Simulation summary

Calculations on Al6Ag2CoRu (P3m1, No. 156) (under biaxial strain of -1.2% in the (10-10) plane) with OFR2 yield a density of states within about 0.2 eV of the Fermi level of 0.352 states/eV per atom.

With vdW-DF-cx, we obtain for AgCo3Rh (R3m, No. 160) a density of states within about 0.2 eV of the Fermi level of 1.127 states/eV per atom, a spin polarisation near the Fermi level of -50.78 % and a largest spin moment on one atom of 1.773 μB.

With TM, we obtain for ε-tantalum nitride (P-62m, No. 189) (+2% [1-100] uniaxial strain) (remark: doubtful: the average over energy may be far from the value at the Fermi level itself, and can even change the other way) a density of states within about 0.2 eV of the Fermi level of 0.098 states/eV per atom.

With DFT (r2SCAN), we obtain for Pb4MnNi3La2 (P-4m2, No. 115) (remark: not the ground state) a density of states within about 0.2 eV of the Fermi level of 0.597 states/eV per atom and a largest spin moment on one atom of 4.180 μB.

With r²SCAN+rVV10, we obtain for AgCu5Se (P4/mmm, No. 123) a density of states within about 0.2 eV of the Fermi level of 0.365 states/eV per atom.

Calculations on Au5CaSi2 (Immm, No. 71) (+1% uniaxial deformation along [010], cell otherwise fixed) with DFT (PBEsol) yield a density of states within about 0.2 eV of the Fermi level of 0.323 states/eV per atom, an energy relative to the unstrained cell of 1.304 meV/atom and a uniaxial stress, positive in tension of 2.246 GPa.

With SCAN, we obtain for Ag5Sn (R32) a density of states within about 0.2 eV of the Fermi level of 0.272 states/eV per atom.

Calculations on tungsten disulfide (R-3m, No. 166) with r²SCAN-L yield a density of states within about 0.2 eV of the Fermi level of 0.410 states/eV per atom and a mean Fermi velocity of 4.421 10⁵ m/s.